formula, space group, case, functional, remark, result
Ag10AlCd intermetallic, "C2/m, no. 12", "-2.25% biaxial strain in the (010) plane, other dimensions held", DFT (r2SCAN), -, avg. NN distance r_NN 2.813 angstrom; min. Cd–1NN distance 2.864 angstrom; longest Cd–X distance (X = first-shell neighbor) 2.954 angstrom
Mg2Cd3ZnS6, P2/m, -3% uniaxial strain along [001], DFT (r2SCAN), doubtful: the cell's symmetry or starting geometry may have kept it from a lower structure, avg. NN distance r_NN 2.605 angstrom; min. Cd–1NN distance 2.619 angstrom; longest Cd–X distance (X = first-shell neighbor) 2.680 angstrom
Y4SnGeSe2, P2/m, on the lattice of Sc4SnGeSe2, DFT (r2SCAN), -, avg. NN distance r_NN 2.783 angstrom; average Y-site bond length (6 nearest neighbors) 2.805 angstrom
Cs3RhF6, C2/m, "+2% uniaxial strain along [010], other dimensions held", DFT (r2SCAN), -, avg. NN distance r_NN 2.294 angstrom; min. Rh–1NN distance 1.997 angstrom; longest Rh–X distance (X = first-shell neighbor) 1.999 angstrom
NiTl2F6, P-3m1, on the lattice of PdTl2F6, DFT (r2SCAN), -, avg. NN distance r_NN 2.062 angstrom; average Ni-site bond length (6 nearest neighbors) 1.801 angstrom
lanthanum nickel oxide (LaNiO2), "P4/mmm, no. 123", "+2.4% uniaxial strain along [001], other dimensions held", DFT (r2SCAN), -, avg. NN distance r_NN 2.136 angstrom; min. O–1NN distance 1.973 angstrom; longest O–X distance (X = first-shell neighbor) 1.973 angstrom
Ta7Co intermetallic, "Im-3m, no. 229", on the lattice of V7Co, DFT (r2SCAN), -, avg. NN distance r_NN 2.544 angstrom; average Ta-site bond length (8 nearest neighbors) 2.544 angstrom
Hf2Fe7 intermetallic, "C2/m, no. 12", +2.25% shear strain between [100] and [010], DFT (r2SCAN), -, avg. NN distance r_NN 2.513 angstrom; min. Fe–1NN distance 2.393 angstrom; longest Fe–X distance (X = first-shell neighbor) 2.872 angstrom